According to rev-vdW-DF2, one Sn atom filling a single Mo vacancy 0.6 Å beneath the Si-terminated (110) facet of Mo3Si has a Sn z-coordinate relative to the top atoms of the clean slab (positive towards vacuum) of 0.02 Å, an off-site relaxation distance of tin of 0.61 Å, a minimum Sn–Si interatomic distance of 2.68 Å, a minimum Sn–Mo interatomic distance of 2.99 Å, a q_Bader(Sn) of 0.27 e and a maximum host-atom displacement of 0.18 Å. At the rev-vdW-DF2 level, Sn in place of one Ni atom 3.8 Å below the Ni-terminated δ-Ni2Si(100) surface (axes b < a < c, Sn relaxes off the site) (remark: a host atom moved far off its site) shows a Sn z-coordinate relative to the top atoms of the clean slab (positive towards vacuum) of -1.79 Å, an off-site relaxation distance of tin of 2.04 Å, a minimum Sn–Ni interatomic distance of 2.46 Å, a minimum Sn–Si interatomic distance of 2.66 Å, a q_Bader(Sn) of 0.49 e and a maximum host-atom displacement of 1.49 Å. At the rev-vdW-DF2 level, the Sn_Rh substitutional defect 0.8 Å beneath the Si-terminated MnP-type RhSi(011) surface (axes b < a < c, Sn relaxes off the site) shows a Sn z-coordinate relative to the top atoms of the clean slab (positive towards vacuum) of 0.97 Å, an off-site relaxation distance of tin of 1.81 Å, a minimum Sn–Rh interatomic distance of 2.77 Å, a minimum Sn–Si interatomic distance of 2.81 Å, a q_Bader(Sn) of 0.45 e and a maximum host-atom displacement of 0.31 Å. At the rev-vdW-DF2 level, Sn in place of one Co atom 3.8 Å below the Co/Si-terminated CoSi2(110) surface shows a Sn z-coordinate relative to the top atoms of the clean slab (positive towards vacuum) of -3.49 Å, an off-site relaxation distance of tin of 0.30 Å, a minimum Sn–Si interatomic distance of 2.65 Å, a q_Bader(Sn) of -0.07 e and a maximum host-atom displacement of 0.64 Å. According to rev-vdW-DF2, the CoAl(110) slab with one Sn atom substituted at the Co site 4.1 Å below its Al/Co-terminated surface has a Sn z-coordinate relative to the top atoms of the clean slab (positive towards vacuum) of -4.01 Å, an off-site relaxation distance of tin of 0.13 Å, a minimum Sn–Al interatomic distance of 2.62 Å, a minimum Sn–Co interatomic distance of 2.74 Å, a q_Bader(Sn) of -0.99 e and a maximum host-atom displacement of 0.32 Å. According to rev-vdW-DF2, Sn in place of one W atom 3.1 Å below the W(100) surface has a Sn z-coordinate relative to the top atoms of the clean slab (positive towards vacuum) of -3.07 Å, an off-site relaxation distance of tin of 0.01 Å, a minimum Sn–W interatomic distance of 2.78 Å, a q_Bader(Sn) of 0.05 e and a maximum host-atom displacement of 0.09 Å. According to rev-vdW-DF2, Sn in place of one Pt atom 4.6 Å below the Pt(111) surface has a Sn z-coordinate relative to the top atoms of the clean slab (positive towards vacuum) of -4.52 Å, an off-site relaxation distance of tin of 0.06 Å, a minimum Sn–Pt interatomic distance of 2.79 Å, a q_Bader(Sn) of 1.20 e and a maximum host-atom displacement of 0.08 Å. At the rev-vdW-DF2 level, Sn in place of one Si atom 3.1 Å below the Si-terminated PtSi(011) surface (axes b < a < c) shows a Sn z-coordinate relative to the top atoms of the clean slab (positive towards vacuum) of -2.90 Å, an off-site relaxation distance of tin of 0.16 Å, a minimum Sn–Pt interatomic distance of 2.58 Å, a minimum Sn–Si interatomic distance of 3.00 Å, a q_Bader(Sn) of 0.94 e and a maximum host-atom displacement of 0.36 Å. According to rev-vdW-DF2, Sn_Al in Al3Ti(110) (Al termination, depth 1.1 Å) has a Sn z-coordinate relative to the top atoms of the clean slab (positive towards vacuum) of -0.85 Å, an off-site relaxation distance of tin of 0.26 Å, a minimum Sn–Ti interatomic distance of 2.73 Å, a minimum Sn–Al interatomic distance of 2.83 Å, a q_Bader(Sn) of -1.05 e and a maximum host-atom displacement of 0.16 Å. According to rev-vdW-DF2, one Sn atom filling a monovacancy 1.4 Å beneath the Mo(100) surface has a Sn z-coordinate relative to the top atoms of the clean slab (positive towards vacuum) of -0.92 Å, an off-site relaxation distance of tin of 0.52 Å, a minimum Sn–Mo interatomic distance of 2.93 Å, a q_Bader(Sn) of -0.25 e and a maximum host-atom displacement of 0.74 Å. According to rev-vdW-DF2, Sn_Al in NiAl(110) (Al/Ni-terminated, site depth 4.2 Å) has a Sn z-coordinate relative to the top atoms of the clean slab (positive towards vacuum) of -4.13 Å, an off-site relaxation distance of tin of 0.03 Å, a minimum Sn–Ni interatomic distance of 2.57 Å, a minimum Sn–Al interatomic distance of 2.92 Å, a q_Bader(Sn) of 0.10 e and a maximum host-atom displacement of 0.13 Å. At the rev-vdW-DF2 level, Sn in place of one Ni atom 5.0 Å below the Ni/Si-terminated NiSi(010) surface (axes b < a < c) shows a Sn z-coordinate relative to the top atoms of the clean slab (positive towards vacuum) of -4.85 Å, an off-site relaxation distance of tin of 0.14 Å, a minimum Sn–Si interatomic distance of 2.55 Å, a minimum Sn–Ni interatomic distance of 2.62 Å, a q_Bader(Sn) of 0.30 e and a maximum host-atom displacement of 0.43 Å.